r²SCAN+rVV10 gives Sc6F11 (space group R-3m) a highest magnetic moment on any atom of 0.45 μ_B, a volume magnetization μ0M of 0.11 T, a magnitude of the spin polarisation P at the Fermi energy of 100 % and an energy by which FM order is favored over the best competing order of 18 meV per magnetic atom.
r2SCAN meta-GGA gives BaCrBeP2 (space group I-4m2, no. 119) a highest magnetic moment on any atom of 2.98 μ_B, a volume magnetization μ0M of 0.00 T, a magnitude of the spin polarisation P at the Fermi energy of 0.0 % and an energy by which FM order is favored over the best competing order of -10 meV per magnetic atom.
r2SCAN meta-GGA predicts that Ca2MnIrSi2 (space group P21/m, no. 11) has a highest magnetic moment on any atom of 3.80 μ_B, a volume magnetization μ0M of 0.00 T, a magnitude of the spin polarisation P at the Fermi energy of 0.0 % and an energy by which FM order is favored over the best competing order of -94 meV per magnetic atom.
GGA-PBE gives LiBa2Ir3 (space group R-3m, no. 166) a highest magnetic moment on any atom of 0.37 μ_B, a volume magnetization μ0M of 0.00 T, a magnitude of the spin polarisation P at the Fermi energy of 0.0 % and an energy by which FM order is favored over the best competing order of -1 meV per magnetic atom.
r2SCAN meta-GGA predicts that ScMg2 (space group P4/nmm) (remark: the magnetic order is undecided) has a highest magnetic moment on any atom of 0.30 μ_B, a volume magnetization μ0M of 0.07 T, a magnitude of the spin polarisation P at the Fermi energy of 27 % and an energy by which FM order is favored over the best competing order of 0.0 meV per magnetic atom.
r2SCAN meta-GGA gives V3W2Si3 (space group P3, no. 143) a highest magnetic moment on any atom of 0.88 μ_B, a volume magnetization μ0M of 0.00 T, a magnitude of the spin polarisation P at the Fermi energy of 0.0 % and an energy by which FM order is favored over the best competing order of -6 meV per magnetic atom.
r2SCAN meta-GGA gives NiRh2Te4 (space group C2/m, no. 12) a highest magnetic moment on any atom of 0.54 μ_B, a volume magnetization μ0M of 0.00 T, a magnitude of the spin polarisation P at the Fermi energy of 0.0 % and an energy by which FM order is favored over the best competing order of -10 meV per magnetic atom.
r2SCAN meta-GGA predicts that LiCr4Ga8 (space group I4/mmm, no. 139) has a highest magnetic moment on any atom of 2.95 μ_B, a volume magnetization μ0M of 0.00 T, a magnitude of the spin polarisation P at the Fermi energy of 0.0 % and an energy by which FM order is favored over the best competing order of -254 meV per magnetic atom.